{"compound": "NaLi4F5", "space_group": "R-3m, No. 166", "method": "PET-MAD-S 1.6 (machine-learned potential)", "elastic constant C44 [GPa]": 44.48}
{"compound": "Ge7Si", "space_group": "Pmm2", "system": "+1.5% biaxial strain in the (100) plane", "method": "PET-MAD-S 1.6 (machine-learned potential)", "remark": "without LO-TO splitting", "top optical phonon [cm-1]": 374}
{"compound": "BN", "space_group": "Fmm2", "system": "+2.4% uniaxial strain along [100]", "method": "rVV10", "mean electron mass [m_e]": 0.49}
{"compound": "Pb2SrInO6", "space_group": "Fm-3m", "method": "PBEsol", "volume [Å³/atom]": 15.9}
{"compound": "MoWO6", "space_group": "Imma, No. 74", "system": "under an applied pressure of 3 GPa", "method": "r²SCAN", "longest distance from Mo to its first shell of neighbours [Å]": 1.889, "change in volume [%]": -2.108}
{"compound": "Al3Cu2Pt", "space_group": "Fmm2, No. 42", "method": "PET-OMat-S (machine-learned potential)", "remark": "without LO-TO splitting", "top optical phonon [cm-1]": 370}
{"compound": "delta-molybdenum monocarbide", "method": "PBEsol", "remark": "without LO-TO splitting", "top optical phonon [cm-1]": 408}
{"compound": "CuPtAg", "space_group": "P3m1, No. 156", "method": "PBEsol", "energy of formation [eV/atom]": -0.04}
{"compound": "h-Al2Ti", "system": "under uniaxial strain of +0.75% in the [001] direction", "method": "PET-OMat-S (machine-learned potential)", "lowest optical phonon at the zone centre (negative if imaginary) [cm⁻¹]": 207.1}
{"compound": "In6AgNi3", "space_group": "P3m1, No. 156", "system": "-2.4% biaxial strain parallel to (11-20)", "method": "PET-MAD-S 1.6 (machine-learned potential)", "volume [Å³/atom]": 18.1}
{"compound": "Na2H2OSe", "space_group": "Pm, No. 6", "system": "under an applied pressure of 12 GPa", "method": "mBJ", "computed smallest direct gap [eV]": 3.408}
{"compound": "Ga3Sc2AlN6", "space_group": "P3m1, No. 156", "system": "under uniaxial strain of -2% in the [0001] direction", "method": "MACE-MPA-0 (machine-learned potential)", "energy relative to the unstrained cell [meV/atom]": 5.067, "uniaxial stress, positive in tension [GPa]": -7.939}